First-principles data

CCSD(T)//ωB97X-D3(BJ) predicts that electron-impact ion-pair formation from gas-phase CoI(CO)3 giving Co(CO)3⁺ and I⁻ (remark: not checked against measurements; some of this molecule's thresholds have a large triples correction; a ground state's spin is unsure) has a thermodynamic threshold energy at 0 K of 6.74 eV.
PBEsol gives an ordered alloy with W on 1 of 16 Mo sites in Mo in Im-3m (neutral Mo15W cell of symmetry Pm-3m, in tension along [100], other stresses relaxed) a true tensile stress at 12.5% strain of 30.1 GPa, a true tensile stress at 13.8% strain of 29.4 GPa and a true tensile stress at 15% strain of 28.0 GPa.
LAK on r2SCAN geometries gives an O atom (bonded to 4 In; 2.61 Å from the defect) at interstitial H (charge +1; as a hydroxyl; nearest metals Zn at 2.2 Å, Zn at 2.5 Å, In at 2.6 Å, In at 2.6 Å and In at 2.8 Å) in amorphous In-Zn-O with In:Zn = 1:2 (remark: such values missed their lab check; a learned potential made the glass) an electric quadrupole coupling constant C_Q of the O-17 nucleus of 1.34 MHz.
harmonic transition-state theory on RPBE//rev-vdW-DF2 predicts that the elementary step IrCl(CO)3* + O* ⟶ IrCl(CO)2* + CO2* on O-precovered Ir(111) at 7.8 O per nm² (1.03 nm² cell) (remark: the barrier may be too high, as the path starts above the reactants' lowest state; the layer rearranges into a higher form than its reference, and a lower one may exist; the barrier may be too low, as DFT didn't follow the whole path; a lower path may have been missed; DFT didn't follow the whole path; may be too fast, as any rise to the separated fragments isn't counted) has a common logarithm of the rate constant of the forward reaction in s⁻¹ per site, at 200 °C and unit coverages of 1.2, a common logarithm of the rate constant of the forward reaction in s⁻¹ per site, at 300 °C and unit coverages of 3.3 and a common logarithm of the rate constant of the forward reaction in s⁻¹ per site, at 400 °C and unit coverages of 4.8.
r2SCAN+rVV10 gives the reaction O-InMe2* + tBuOH → O-InMe(OtBu)* + CH4 (co-reactant's ligand exchange; following O-H* + InMe3 → O-InMe2* + CH4; the grafted In is bonded to one O and one OH of the surface) on OH-terminated α-cristobalite SiO2(101) with 4.9 OH nm⁻² as single silanols (1.63 nm² cell) a lower limit of the transition-state imaginary vibrational frequency of 1097 cm^-1.
HSE06 on r2SCAN+rVV10 geometries gives a freestanding (001)-oriented Hf0.5Zr0.5O2 thin film 8 cation layers thick, cut from the ferroelectric orthorhombic Pca2_1 phase (polar axis c, Hf and Zr in alternate planes, with 2 H2O taken up on each face and 1 × (H⁺ taken off on the positive face and H⁺ added on the negative face) per 26 Å² cell) (remark: not checked against measurements; rough, as the bare film leaves this phase) an energy change per cell on H2O uptake, relative to the bare film (negative if favourable) of -4.530 eV.
r2SCAN predicts that a Zn atom (bonded to 4 O; 3.68 Å from the defect) at an O vacancy (charge +2; the missing O was bonded to 2 Ga and 2 Zn; nearest metals Ga at 2.1 Å, Zn at 2.2 Å, Zn at 2.4 Å, Ga at 2.4 Å and Zn at 3.2 Å) in amorphous In-Ga-Zn oxide (In:Ga:Zn = 2:1:3) (remark: not checked against measurements; a learned potential made the glass; without the cell's charged background, about 0.2 eV higher per unit of positive charge; with the core hole its sign may differ) has a Zn 1s binding energy shift in the initial-state approximation, relative to the Zn mean in the pristine film of -0.07 eV and a Zn 1s BE shift (initial state only, same atom, defective minus pristine) of 0.04 eV.
r2SCAN on r2SCAN+rVV10 geometries gives an N atom (bonded to 2 C and Hf, and to Al of the surface) of intact adsorbed HfCp(NMe2)3 on bare Al(111) surface (coverage 0.91 per nm²) (remark: the hole is probably overscreened in this small cell) a Bader charge of N with the core hole (hole charge included) of -1.29 e and a core-hole-induced increase in the adsorbate's Bader electron count (overestimates CT) of 0.42.
rev-vdW-DF2 predicts that the reaction Ti(N(CH3)2)2Cl2(g) + 3/2 N2H4(g) → TiN(s) + 2 CH3NCH2(g) + 2 HCl(g) + 2 NH3(g) (remark: this method missed its lab check, putting depositions too far uphill) has a reaction energy from total electronic energies of 0.35 eV, a free energy change of the reaction at 200 °C, 1 bar of each gas of -2.34 eV, a free energy change of the reaction at 300 °C, 1 bar of each gas of -2.81 eV and a free energy change of the reaction at 400 °C, 1 bar of each gas of -3.27 eV.
ωB97X-D3(BJ) predicts that gaseous MoF5(NiPr2)⁺ (doublet, cation of: (diisopropylamido)pentafluoromolybdenum) (remark: the ion is at best metastable) has a net atomic charge of molybdenum in the Hirshfeld scheme of 1.18 e, a lowest F Hirshfeld atomic charge of -0.13 e, a maximum Hirshfeld atomic charge q_max(F) of -0.12 e, a Hirshfeld group charge of the N(i-Pr)₂ ligand of 0.48 e, a Hirshfeld spin population on the Mo atom of 0.03 and a minimum F atomic spin population (Hirshfeld) of -0.01.
r2SCAN on HSE06 geometries gives the Ta_Hf–N_i pair in monoclinic hafnium oxide in P21/c (charge -3, spin 1/2, about C1 symmetry, nucleus: Hf with 7 O at 2.03 to 2.60 Å and 1 N at 2.23 Å, 3.42 Å from the atom with the most spin) an atomic spin population (Voronoi partitioning) of 0.022 electrons.
r2SCAN + T-matrix predicts that the point defect C_i in beta-gallium oxide (charge +4) (remark: not checked against measurements; the defect's scattering is probably a little low; a charged defect's resonance can depend on the cell's size) has a lowest-lying phonon scattering resonance frequency, phase-shift derived, sharp or broad of 1.0 THz.